Mg-doped InP (10^18.4 cm⁻³) grown at 1000 °C with an anion share of 1
functional: r2SCAN
remark: in holes, at the solubility limit
doping limit in cm⁻³ (log10): 18.26

Cs-Rh-Pb compound CsRh2Pb2 [I4/mmm, #139]
functional: DFT (PBE)
mass per unit volume: 8.34 g cm⁻³
ΔE vs. competing phases: 87 meV atom⁻¹
cohesive energy: 3.65 eV atom⁻¹
D(E_F): 0.52 per eV per atom

Cd2SF2 [P-3m1]
functional: r2SCAN+rVV10
E_f: -1.80 eV atom⁻¹

magnesium cobalt oxide (Mg3Co2O6) [C2/m, #12]
functional: r2SCAN meta-GGA
volume: 9.1 Å³ per atom

SrBe2Si2O7 [Pmn2_1, #31]
functional: r2SCAN meta-GGA
E_f: -3.13 eV atom⁻¹

lithium calcium hydride (LiCaH3) [Pm-3m, #221]
functional: evGW0 from PBE
minimum vertical QP gap in eigenvalue-only self-consistent GW with fixed W (evGW0): 5.13 eV

KNa2RhH4 [I4/m]
functional: r2SCAN meta-GGA
E_f: -0.30 eV atom⁻¹

Ni2ZrSb [Fm-3m], (110) surface, no spin
functional: DFT (PBE)
WF: 4.08 eV

Hf4MoC3N2 [R-3m, #166]
functional: r2SCAN meta-GGA
net magnetization: 0.00 μB per atom

yttrium nickel silicide (YNi2Si2) [I4/mmm, #139]
functional: r2SCAN meta-GGA
mass per unit volume: 5.89 g cm⁻³
ΔE vs. competing phases: -60 meV atom⁻¹
cohesive energy: 5.43 eV atom⁻¹
D(E_F): 0.58 per eV per atom

lanthanum nickel tin hydride (LaNiSnH) [Pnma, #62], (112) surface, non-spin-polarized
functional: r2SCAN+rVV10
WF: 3.61 eV

CsScCl2F2 [P4/mmm, #123]
functional: r2SCAN+rVV10
calculated band-gap energy: 4.90 eV